Calculated properties

Crystal & Symmetry & Case & Method & Remark & Result \\
\hline
alpha-beryllia & - & Zn(i) & r2SCAN & the spin is unsure; a lower state may be missing; the guest may have taken a host atom's site & unpaired electrons (charge +2) 0.0; unpaired electrons (charge +1) 1; local moment on the Zn atom (charge +1, in its PAW sphere) 0.14 μB \\
macedonite (lead titanium oxide) & - & N(O), on the 2c site with 2 Ti neighbours at a mean 1.97 Å & r2SCAN & the spin is unsure & unpaired electrons (charge +2) 1; unpaired electrons (charge -1) 0.0; local moment on the N atom (charge +2, in its PAW sphere) 0.43 μB \\
anatase (titania) & - & Co(i) & r2SCAN & a lower state may be missing & unpaired electrons (charge +3) 2; unpaired electrons (charge +2) 3; unpaired electrons (charge +1) 2; local moment on the Co atom (charge +3, in its PAW sphere) 1.69 μB; local moment on the Co atom (charge +2, in its PAW sphere) 2.56 μB; local moment on the Co atom (charge +1, in its PAW sphere) 2.09 μB \\
sinoite (disilicon dinitride oxide) & - & Hf(Si) & r2SCAN & the spin is unsure & unpaired electrons (charge +1) 1; unpaired electrons (charge 0) 0.0; unpaired electrons (charge -2) 0.0 \\
wurtzite aluminium nitride & - & Hf(Al) & r2SCAN & - & unpaired electrons (charge +1) 0.0; unpaired electrons (charge 0) 1 \\
dicopper oxide (Cu2O) & Pn-3m & F(i) & r2SCAN & a lower state may be missing & unpaired electrons (charge 0) 1; unpaired electrons (charge -1) 0.0 \\
cubic yttrium(III) oxide & Ia-3 & C(i) & r2SCAN & the spin is unsure; a lower state may be missing & unpaired electrons (charge -2) 0.0 \\
2H-molybdenum(IV) sulfide & - & Cl(S) & r2SCAN+rVV10 & the spin is unsure & unpaired electrons (charge +1) 0.0; unpaired electrons (charge 0) 1; local moment on the Cl atom (charge 0, in its PAW sphere) 0.06 μB \\
2H-molybdenum(IV) telluride & - & Si(i) & r2SCAN+rVV10 & a lower state may be missing; the spin is unsure & unpaired electrons (charge +1) 1; unpaired electrons (charge 0) 0.0; local moment on the Si atom (charge +1, in its PAW sphere) 0.00 μB \\
wurtzite gallium(III) nitride & - & Sb(Ga) & r2SCAN & - & unpaired electrons (charge +2) 0.0; unpaired electrons (charge +1) 1; unpaired electrons (charge 0) 0.0; local moment on the Sb atom (charge +1, in its PAW sphere) 0.12 μB \\
alpha-trisilicon tetranitride & - & H(N), on the 2a site with 3 Si neighbours at a mean 1.73 Å & r2SCAN & - & unpaired electrons (charge +2) 0.0; unpaired electrons (charge 0) 0.0; unpaired electrons (charge -1) 1; unpaired electrons (charge -2) 0.0; unpaired electrons (charge -4) 0.0; local moment on the H atom (charge -1, in its PAW sphere) 0.01 μB \\
α-quartz silicon dioxide & P3221 & P(i) & r2SCAN & the spin is unsure; a lower state may be missing & unpaired electrons (charge +3) 0.0; unpaired electrons (charge +2) 1; unpaired electrons (charge +1) 0.0; unpaired electrons (charge 0) 1; unpaired electrons (charge -1) 0.0; unpaired electrons (charge -3) 0.0 \\
zincblende GeSi & - & Y(Si) & r2SCAN & - & unpaired electrons (charge +1) 0.0; unpaired electrons (charge 0) 1; unpaired electrons (charge -1) 0.0; local moment on the Y atom (charge 0, in its PAW sphere) 0.08 μB \\
h-boron nitride & P63/mmc & Ni(i) & r2SCAN+rVV10 & a lower state may be missing & unpaired electrons (charge +2) 2; unpaired electrons (charge +1) 1; unpaired electrons (charge 0) 0.0; unpaired electrons (charge -2) 0.0; local moment on the Ni atom (charge +2, in its PAW sphere) 1.43 μB; local moment on the Ni atom (charge +1, in its PAW sphere) 0.88 μB \\
zinc-blende ZnSe & F-43m & Sb on Zn's site & r2SCAN & - & unpaired electrons (charge +2) 1; unpaired electrons (charge +1) 0.0; unpaired electrons (charge 0) 1; unpaired electrons (charge -1) 0.0; local moment on the Sb atom (charge +2, in its PAW sphere) 0.09 μB; local moment on the Sb atom (charge 0, in its PAW sphere) 0.30 μB \\
hafnium zirconate (HfZrO4) & Cmmm & Cu(i) & r2SCAN & the spin is unsure; a lower state may be missing & unpaired electrons (charge +2) 1; unpaired electrons (charge +1) 0.0; local moment on the Cu atom (charge +2, in its PAW sphere) 0.60 μB \\